Computed values

HSE gives AlBN2 (space group #6) a calculated band gap of 2.63 eV.

BLYP predicts that intermetallic Zr3Cd3Cu2 (space group #189) has a density of states within about 0.2 eV of the Fermi level of 0.872 states/eV per atom.

r²SCAN predicts that Li3SbS4 (space group #215) (+0.5% biaxial strain in the (001) plane) has a volume of 21.7 Å³ per atom.

GGA-PBEsol gives the yttrium gallium copper oxide YGa2Cu3O6 (space group #12) (remark: doubtful: it relaxed to a cell whose proportions differ from the given one's by over 8%) a transverse speed of sound in a polycrystal of 2.879 km/s and an elastic Debye temperature of 418.9 K.

AM05 predicts that the calcium oxide CaO has a static dielectric constant of 16.7. Measurements on CaO (Fm-3m) find a static permittivity of 11.8 (283 K, at 2 MHz).

r²SCAN gives YSi2TaO8 (space group #119) (remark: without LO-TO splitting) a highest zone-center phonon frequency of 1070 cm⁻¹.

HSE gives MgGa2SiO6 (space group #146) a calculated smallest direct gap of 5.785 eV.

WC gives AgF3 (space group P6322) (on the lattice of CuF3) a lowest optical phonon at the zone centre (negative if imaginary) of 69.04 cm⁻¹.

DFT-LDA gives Sb2Al3N5 (space group I-4m2) (at 3 GPa) a volume of 12.5 Å³ per atom.

HSEsol gives intermetallic VRu3 (space group #194) a calculated band gap of 0.00 eV.

TASK predicts that Na2CdZnP2 (space group P-6m2) has a mean electron effective mass of 0.16 electron masses.

optB88-vdW gives Cs4Li4Te3Se (space group #107) a hole mass (harmonic mean over directions) of 0.825 m_e.

HSE predicts that the thallium indium bromide TlIn4Br5 (space group #71) has a volume of 37.8 Å³ per atom.

PBEsol+SOC predicts that the francium thallium indium chloride Fr2TlInCl6 (space group #225) has a formation energy of -1.50 eV per atom.

r²SCAN predicts that the silver gallium scandium sulfide Ag2GaScS4 (space group #82) (on the lattice of Ag2GaAlS4) has a mean distance to the nearest neighbour of 2.327 Å and a mean distance from the Sc site to its 4 nearest neighbours of 2.412 Å.

HSE gives HfZrMo4 (space group F-43m) a calculated band gap of 0.00 eV.